compound, space group, system, method, remark, result
CdSe, P63mc, "wurtzite structure, in tension along [10-10], other stresses relaxed", DFT-r2SCAN, -, Cauchy stress at 15% tensile strain 6.60 GPa; Cauchy stress at 17.5% tensile strain 7.32 GPa; Cauchy stress at 19.3% tensile strain 7.52 GPa; Cauchy stress at 20% tensile strain 7.51 GPa; Cauchy stress at 20.6% tensile strain 7.44 GPa; Cauchy stress at 21.2% tensile strain 7.08 GPa
MoP, P-6m2, "WC structure, under uniaxial tensile stress along [0001]", RPBE, -, Cauchy stress at 1% tensile strain 3.69 GPa; Cauchy stress at 2.5% tensile strain 9.01 GPa; Cauchy stress at 5% tensile strain 17.1 GPa; Cauchy stress at 7.5% tensile strain 23.3 GPa; Cauchy stress at 10% tensile strain 26.3 GPa; Cauchy stress at 12.5% tensile strain 28.5 GPa
KO3Ta, Pm-3m, "cubic perovskite, uniaxial tensile stress along [100], all other stress components zero", DFT-PBEsol, past the first instability in r2SCAN, Cauchy stress at 1% tensile strain 4.09 GPa; Cauchy stress at 2.5% tensile strain 9.48 GPa; Cauchy stress at 5% tensile strain 16.7 GPa; Cauchy stress at 7.5% tensile strain 22.1 GPa; Cauchy stress at 10% tensile strain 26.1 GPa; Cauchy stress at 12.5% tensile strain 28.9 GPa
AlTi, P4/mmm, "L10, [001] uniaxial tension superposed on 2 GPa hydrostatic tension, other stresses relaxed, stress and strain zeroed at the hydrostatic state", RPBE, -, Cauchy stress at 1% tensile strain 1.12 GPa; Cauchy stress at 2.5% tensile strain 2.80 GPa